Simulation summary

Task: estimate the r²SCAN+U result for Mn2TiO4 (P4322).
Answer: bulk modulus 156 GPa

Task: estimate the r²SCAN+U result for Zn2FeP2O8 (P-3).
Answer: bulk modulus 120 GPa

Task: estimate the r²SCAN+rVV10 result for half-Heusler MgLiSb (F-43m).
Answer: bulk modulus 41 GPa

Task: estimate the r²SCAN+rVV10 result for SmTiO3Cl (C2/m).
Answer: bulk modulus 102 GPa